Simulation summary

* Ge, Ga–vacancy pair, at the measured lattice, charge -2, spin 1/2, about Cs symmetry, nucleus: Ge with 4 Ge at 2.45 to 2.48 Å, 4.29 Å from the atom with the most spin, mean of 2 alike: DD-PBE0 on HSE06 geometries (remark: probably depends on the cell's size; sensitive to the k-mesh; the isotropic part lacks core polarization) ⁷³Ge isotropic HF parameter a -3.77 MHz, ⁷³Ge axial hyperfine parameter b (defined by A∥ = a + 2b) -1.17 MHz